Simulation summary

According to r²SCAN, oxygen vacancy near the a-ZrO<sub>2</sub>/a-Al<sub>2</sub>O<sub>3</sub> interface (d = 0.1 Å from interface 1 into a-Al<sub>2</sub>O<sub>3</sub>, first shell 1 Al / 2 Zr) (remark: one site in one model; one charge is only metastable; the glass itself may hold the carrier; the same calculation in HSE06 missed its lab check) has a transition level above valence band of amorphous ZrO2 (-1/-2) of 4.25 eV.